Simulation summary

Cd3HgZn2Se6 (Cm)
functional: DFT-PBE
theoretical direct band gap: 0.278 eV

PtNi₃Ge₂Si₂ (Pm)
functional: DFT-PBEsol
lattice parameter along the a axis: 5.303 angstrom
lattice constant b: 3.472 angstrom
lattice constant c: 5.784 angstrom
theoretical density: 8.930 g/cm^3
average nearest-neighbour interatomic distance: 2.324 angstrom
angle β between the conventional lattice vectors a and c: 90.61 °

W₂PtNi (C2/m)
functional: DFT-PBEsol
DOS within ~0.2 eV of EF: 0.883 states/eV per atom
Fermi velocity averaged over the Fermi surface: 4.425 10⁵ m/s

Na3Cl2Br (P-6m2), +3% biaxial strain in the (0001) plane
functional: DFT-r2SCAN
theoretical VBM–CBM gap: 4.71 eV